Pb2MgMoO6 (space group Pnma) by Meep, on r2SCAN+U with the gap of HSE06 → wire-grid polarisation extinction ratio for 248 nm light 27.8 dB, pass-axis transmittance of the wire grid at 248 nm 47 %
Ir₂Bi₂O₇ (space group Fd3̄m, no. 227) by Meep, on r2SCAN → wire-grid polarisation extinction ratio for 248 nm light 42.6 dB, pass-axis transmittance of the wire grid at 248 nm 42 %
Bi5Sb3S12 (space group R3) by Meep, on r2SCAN+rVV10 with the gap of HSE06 → wire-grid polarisation extinction ratio for 248 nm light 30.8 dB, pass-axis transmittance of the wire grid at 248 nm 45 %
Sn2OIF (space group Ccc2) by Meep, on r2SCAN with the gap of HSE06 → wire-grid polarisation extinction ratio for 248 nm light 47.0 dB, pass-axis transmittance of the wire grid at 248 nm 41 %
NbBa₂O₄ (space group I4/mmm, no. 139) by Meep, on r2SCAN → wire-grid polarisation extinction ratio for 248 nm light 15.6 dB, pass-axis transmittance of the wire grid at 248 nm 59 %
Os₄BaB₄ (space group P4₂/n, no. 86) by Meep, on r2SCAN → wire-grid polarisation extinction ratio for 248 nm light 31.4 dB, pass-axis transmittance of the wire grid at 248 nm 47 %
Li2AgIn2AlTe6 (space group I-42d) by Meep, on r2SCAN with the gap of HSE06 → wire-grid polarisation extinction ratio for 248 nm light 51.7 dB, pass-axis transmittance of the wire grid at 248 nm 41 %
Al₉Zr₁₀C₁₆ (space group P6₃/mmc, no. 194), gap: HSE06, wavelength: 248, period: 100, width: 30, height: 150 by Meep, on PBEsol → wire-grid polarisation extinction ratio for 248 nm light 45.7 dB, pass-axis transmittance of the wire grid at 248 nm 39 %
Bi₃SbSe₃ (space group P2₁/m, no. 11) by Meep, on r2SCAN+rVV10 with the gap of HSE06 → wire-grid polarisation extinction ratio for 248 nm light 20.6 dB, pass-axis transmittance of the wire grid at 248 nm 50 %
In₂NaRbTe₄ (space group P4/mcc, no. 124) by Meep, on r2SCAN+rVV10 with the gap of HSE06 → wire-grid polarisation extinction ratio for 248 nm light 50.8 dB, pass-axis transmittance of the wire grid at 248 nm 41 %
Pt2P2S3 (space group C2/c) by Meep, on r2SCAN with the gap of HSE06 → wire-grid polarisation extinction ratio for 248 nm light 41.4 dB, pass-axis transmittance of the wire grid at 248 nm 41 %
Al₂Hg₅Te₈ (space group I4̄m2, no. 119) by Meep, on r2SCAN with the gap of HSE06 → wire-grid polarisation extinction ratio for 248 nm light 36.2 dB, pass-axis transmittance of the wire grid at 248 nm 44 %
CaCu3Ti4O12 (space group Im-3) by Meep, on r2SCAN+U with the gap of HSE06 → wire-grid polarisation extinction ratio for 248 nm light 31.8 dB, pass-axis transmittance of the wire grid at 248 nm 43 %
W₂TaB₃ (space group Cmcm, no. 63) by Meep, on r2SCAN+D4 → wire-grid polarisation extinction ratio for 248 nm light 38.3 dB, pass-axis transmittance of the wire grid at 248 nm 42 %
MgLi₂GeTe₄ (space group I4̄, no. 82) by Meep, on r2SCAN with the gap of HSE06 → wire-grid polarisation extinction ratio for 248 nm light 45.3 dB, pass-axis transmittance of the wire grid at 248 nm 37 %
Ga₂SeS (space group P6₃mc, no. 186) by Meep, on r2SCAN+rVV10 with the gap of HSE06 → wire-grid polarisation extinction ratio for 248 nm light 53.1 dB, pass-axis transmittance of the wire grid at 248 nm 28 %